Simulation summary

| crystal | symmetry | case | functional | remark | result |
|---|---|---|---|---|---|
| a bilayer of BiTeBr (Te-Bi-Br from the bottom) on BiTeBr (Br-Bi-Te from the bottom) sliding from AcB CbA to AcB AcB stacking | - | sites lettered from the bottom, anions in capitals | r2SCAN+rVV10 | not checked against measurements | lattice constant a (taken from the isolated layer and kept fixed) 4.276 Å; lone-BiTeBr-layer potential step magnitude on this lattice 0.798 V; interlayer binding energy (in AcB AcB stacking) 15.10 meV/Å²; sliding barrier (out of AcB AcB stacking) 26.65 meV per unit cell; sliding barrier per area (out of AcB AcB stacking) 1.683 meV/Å²; sliding barrier (out of AcB CbA stacking) 15.15 meV per unit cell |
| α-quartz SiO2 | No. 154 | S incorporated on the O sublattice next to interstitial H, charge 0, spin 1/2, about C1 symmetry, nucleus: O with 2 Si at 1.61 Å, 2.45 Å from the atom with the most spin | DD-PBE0 on HSE06 geometries | this charge is never the stable one | a_iso(¹⁷O) -5.58 MHz; ¹⁷O anisotropic hfi parameter (A∥ − a)/2 -2.34 MHz; ¹⁷O quadrupole coupling constant -5.71 MHz; spin-up minus spin-down electron count in the atom's Voronoi cell 0.012 electrons |
| fluorinated TiO2 anatase (101) carrying 5.2 atop and 5.2 bridging F per square nanometre, after each of 1.7 O per square nanometre was replaced by 2 F | - | simulation cell with a 1.16 nm² cross-section parallel to the surface | r2SCAN+rVV10 | a rebuilt layer, which a real surface needn't reach | back bonds broken per computational cell 2 |
| greenockite (CdS) | - | Re incorporated on the Cd sublattice | HSE06 | - | zero-phonon line (ZPL) for electron capture at q = +2 1.26 eV; E_rel (e⁻ capture at q = +2) 0.29 eV; avg. phonon energy (e⁻ capture at q = +2) 33 meV; Huang–Rhys factor S (lower bound, electron capture, q = +2) 8.8; classical CC-diagram barrier to nonradiative electron trapping by a defect of charge +2 0.83 eV; peak photon energy emitted if electron capture by the +2 charge state is radiative 0.97 eV |
| Ti at the coincidence interface of Ir(111) with Ti(0001) | - | one solute atom per 1.02 nm², matched at 16:13 surface cells, rotated by 13.9°, Ti strained by 2.7% and 2.7% | r2SCAN | this method missed its lab check; an idealized interface, with no sites tried inside the Ti; the interface's composition is only metastable; the conductor would break within itself first | solute-induced change in the work of separation per solute atom in the Rice-Wang model, solute on the Ir side after fracture (negative = embrittling) -0.50 eV; work of separation with solute minus that without, per area (solute on the Ir side of the fracture) -0.08 J m-2 |
| monoclinic ZrO2 | No. 14 | Nb incorporated on the Zr sublattice next to Y incorporated on the Zr sublattice, charge -1, spin 1/2, about C1 symmetry, nucleus: Zr with 7 O at 2.05 to 2.28 Å, 3.42 Å from the atom with the most spin | HSE06 | - | spin-up minus spin-down electron count in the atom's Voronoi cell 0.007 electrons; s-projected spin magnetization within the atom's PAW sphere 0.002 electrons; atomic d spin population ρ_d (PAW sphere) 0.005 electrons |
| gas-phase dissociative electron attachment e⁻ + VCl3(SMe) → VCl3 + SMe⁻ | - | - | CCSD(T)//ωB97X-D3(BJ) | not checked against measurements; some of this molecule's thresholds have a large triples correction | 0 K thermochemical threshold energy 0.74 eV |
| 6-cation-layer rutile (P42/mnm) TiO2(110) slab in vacuum | - | dopants in the second cation layer: 2 Sc for Ti and 1 O vacancy in a bare 2×1 cell of 38 Å² | r2SCAN on r2SCAN+rVV10 geometries | the same calculation in r2SCAN+rVV10 missed its lab check | E_seg, energy with the dopants at the segregated site minus that with them at the film center -0.196 eV per Sc |
| Al2Au | No. 225 | Fe incorporated on the Al sublattice | optB86b-vdW on r2SCAN geometries | not checked against measurements | defect formation energy of dissolved Fe, chemical potentials fixed by bulk Fe and bulk Al 1.71 eV |
| hydroxylated MgO(111), with 13.1 bridging OH per nm² | - | band of the Si-O stretch of O bonded to three Mg and Si (mixed with the symmetric Mg-O stretch of O bonded to three Mg and Si; one mode per cell) at the reacting site after the step O-H* + SiMe3(NMe2) → O-SiMe3* + HNMe2, 0.9 nm² cell | PBEsol | such values missed their lab check in r2SCAN+rVV10; the product may have lower forms | vibrational frequency in the harmonic approximation 948 1/cm |
| inward hopping of F at the Mo (111) facet | - | F areal density 1.9 nm⁻², from the energetically preferred site in the top 2.15 Å to that 2.15–4.3 Å below the surface | r2SCAN+rVV10 on rescaled rev-vdW-DF2 geometries | not checked against measurements | effective barrier for the overall process, ZPE not included 0.74 eV |
| α-Al2O3 | No. 167 | Ag incorporated on the Al sublattice, overall spin moment 1 μB when the defect charge is -1, 0 μB when it is -2 | HISS | such values missed their lab check | photon energy of vertical emission on electron capture at charge -1, if radiative 3.52 eV; vertical photoionization energy for electron emission from charge state -2 6.75 eV; vertical emission energy for radiative hole capture at charge state -2 2.70 eV; vertical absorption energy for exciting a valence band electron to the defect at charge -1 5.93 eV |
| clean GaN(10-10), strained by −1.5% in its plane | - | reaction NH3(g) → NH2* + H* (dissociative adsorption; NH2 goes to the Ga atom and H to the N atom) at two bonded surface atoms (bare Ga and bare N), 1.28 nm² cell | transition-state theory on r2SCAN+rVV10 | this method missed its lab check on barriers | log10 of the rate coefficient in s⁻¹ for crossing the barrier out of the adsorbed state at 700 °C 9.2; log10 of the rate coefficient in s⁻¹ for crossing the barrier out of the adsorbed state at 900 °C 9.9; log10 of the rate coefficient in s⁻¹ for crossing the barrier out of the adsorbed state at 1100 °C 10.4 |
| amorphous In-Ga-O with In:Ga = 1:5 | - | O atom (bonded to 3 In and 1 Ga; 3.49 Å from the defect) at an O vacancy holding one H (charge -1; as H on metal; the missing O was bonded to 1 In and 2 Ga; nearest metals Ga at 1.7 Å, In at 1.9 Å, Ga at 2.1 Å, Ga at 3.1 Å and Ga at 3.6 Å) | r2SCAN | not checked against measurements; a learned potential made the glass; metals trap two of the electrons, and in HSE06 such forms are almost never as stable as charge +1; without the cell's charged background, about 0.2 eV higher per unit of positive charge; with the core hole its sign may differ | initial-state oxygen 1s core-electron binding energy minus its mean value in the film without defects 0.56 eV; O 1s binding energy shift without final-state effects, relative to the same atom in the absence of the defect -0.38 eV |
| non-crystalline In–Ga–Zn oxide with [In]:[Ga]:[Zn] = 3:1:2 | - | In atom (neighbours O at 2.02, 2.10, 2.18 and 2.49 Å; H at 1.70 Å; nearest metal In at 3.19 Å; 1.7 Å from the defect) at an O vacancy with one H 2.3 Å away (charge -1; as H on metal; the missing O was bonded to 3 In and 1 Ga; the metals nearest to the vacant site are Ga at 1.8 Å, In at 2.1 Å, In at 2.3 Å, In at 2.7 Å and Zn at 3.0 Å) | r2SCAN ΔSCF | not checked against measurements; a learned potential made the glass; the structure isn't a minimum in HSE06; it may ionize in a larger cell; metals trap two of the electrons, and in HSE06 such forms are almost never as stable as charge +1; without the cell's charged background, about 0.2 eV higher per unit of positive charge | In 3d binding energy relative to the average for indium in the defect-free film -0.09 eV |
| the second intermediate in the aqueous cleavage of the Ta-O bond of TaO(OH)2-OTaO(OH)2 (a cluster model of Ta2O5) by two HF | - | 3 further explicit waters, etchant at 1 mol/L, its parts already together, a path on which the metal first binds the new group; at this point: with the bond whole and a new group other than water on the metal | ωB97M-V/SMD//B3LYP-D4 | - | WBI(Ta–O_leaving) 0.89 |
| gaseous Cr(OAc)3 | - | name: tris(acetato)chromium | binary-encounter-Bethe (BEB) theory on Hartree-Fock orbitals with an ωB97M-V threshold | not checked against measurements | k_ion (Maxwellian electrons, k_BT = 2 eV) 1.4e-16 m³/s; k_ion (Maxwellian electrons, k_BT = 3 eV) 1.7e-15 m³/s; k_ion (Maxwellian electrons, k_BT = 5 eV) 1.6e-14 m³/s; k_ion (Maxwellian electrons, k_BT = 10 eV) 1.1e-13 m³/s |
| bare Al(111) slab | - | Si atom (in C3H9Si; bonded to 3 C, and to Al of the surface) of the adsorbed product of the step SiHMe3 → SiMe3* + H*, coverage 0.91 × 10¹⁴ cm⁻² | r2SCAN+rVV10 | the product may have lower forms | interatomic distance between bonded Si and C atoms 1.88 Å; Si(adsorbate)-Al(surface) bond distance 2.53 Å; z coordinate relative to the highest non-hydrogen atom of the slab without adsorbate 2.8 Å |
| H-covered GaN(0001) | - | neutral Y atom on Ga's site, H on three top atoms in four, 1.05 nm² cell | r2SCAN+rVV10 | this method missed its lab check; includes a rearrangement of the surface | covered-site surface segregation energy relative to the fifth atomic layer (negative if favorable) 0.25 eV; segregation energy to a threefold site of the outermost atomic layer from the fifth (negative values favor segregation) -1.46 eV; segregation energy E_seg in the third atomic layer relative to the fifth (negative if favourable) 0.04 eV |
| amorphous InGaZnO4 surface with 6.9 OH groups per nm² | - | band of the O-H stretch of hydrogen-bonded OH bonded to Ga and In (one mode per cell) at the reacting site after the step O-AlCl2* + H2O → O-AlCl(OH)* + HCl (earlier: AlCl3 monomer binds at O-H and loses Cl as HCl), cell covering 1.2 square nanometres | r2SCAN+rVV10 | one small patch, and a learned potential made the glass; noisy force constants; the product may have lower forms | bond-projected interatomic force constant in Cartesian coordinates 37.2 eV/Å² |
| amorphous HfO2 with a surface OH density of 6.7 nm⁻² | - | surface O atom (bonded to Hf, and to Zr of the adsorbate; level with the adsorbate-free surface's top heavy atom) beside the adsorbed product of the step O-H* + ZrCp(NMe2)3 → O-Zr(C5H5)(NMe2)2* + HNMe2, coverage 0.84 × 10¹⁴ cm⁻² | PBEsol ΔSCF on r2SCAN+rVV10 geometries | its lab check passed, but had no case like this; one small patch, and a learned potential made the glass; the product may have lower forms | O 1s binding energy (referenced to the vacuum level of the adsorbate-free surface, calibrated to one measured line) 534.48 eV; O 1s chemical shift referenced to the substrate's own O 1s line -0.03 eV |
| zinc-blende Si0.5Ge0.5 | - | C incorporated on the Si sublattice next to a Ge-site vacancy, alloy with ordered site occupancy, spin-only moment 0 μ_B at charge state 0, 1 μ_B at charge state -1 | DD-r2SCAN | the same atoms are lower as another defect; the spin is unsure; may be a broken-symmetry spin state; such values missed their lab check | PL FWHM (0 K, hole capture, initial charge -1) 0.05 eV |
| CH3 adsorbed on Co/Si-terminated CoSi(100) precovered with 1.9 (Cp) per nm² | - | 1.56 nm² cell | rev-vdW-DF2 | - | total net Bader charge summed over the adsorbate atoms -0.65 e; adsorption-induced work function change -0.07 eV; harmonic ν_max of the adsorbate 3047 1/cm |
| ligand exchange reaction [Au(H2O)2]⁺ + Br⁻ → [AuBr(H2O)] + H2O in water | - | - | LC-ωPBE-D3(BJ)/SMD//B3LYP-D4 with no outer waters | the same calculation in ωB97M-V/SMD missed its lab check; the method's mean absolute error on like measurements is 10.4 log units | log10 of the association constant at 25 °C 18.8 |